Simulation summary

r2SCAN predicts that W6PtRh [P4/mmm] (at 1.5 GPa) has a volumetric strain of -0.475 %.

PBEsol predicts that tetragonal Co2NiTi [P4/mmm] (at a pressure of 7.5 GPa) has a volumetric strain of -3.224 %.

r2SCAN predicts that corundum-type O3V2 (at a pressure of 9 GPa) has a volumetric strain of -3.549 %.

r2SCAN gives tetragonal CdSe5Sn4 [I4/m] (at a pressure of 4.5 GPa) a volumetric strain of -7.098 %.